First-principles data

In$_3$TiSc$_4$ (I4/mmm) was studied in r²SCAN, where its 5p orbital population per In atom (occupied states) equals 2.6 and its barycentre of the filled part of the In 5p band referenced to the Fermi energy equals -2.30 eV. BiSr (P4/mmm) was studied in r²SCAN+rVV10, where its 6s orbital population per Bi atom (occupied states) equals 1.9, its barycentre of the filled part of the Bi 6s band referenced to the Fermi energy equals -10.36 eV, its 6p orbital population per Bi atom (occupied states) equals 4.3 and its barycentre of the filled part of the Bi 6p band referenced to the Fermi energy equals -1.80 eV. Within r²SCAN, Pt$_2$MgY (P4/mmm) is found to have a 4d orbital population per Y atom (occupied states) of 2.2, a barycentre of the filled part of the Y 4d band referenced to the Fermi energy of -3.54 eV, a 5d orbital population per Pt atom (occupied states) of 9.2 and a barycentre of the filled part of the Pt 5d band referenced to the Fermi energy of -3.41 eV. Within r²SCAN, GaCdPr (P-62m) is found to have a 4p orbital population per Ga atom (occupied states) of 2.8 and a barycentre of the filled part of the Ga 4p band referenced to the Fermi energy of -1.87 eV.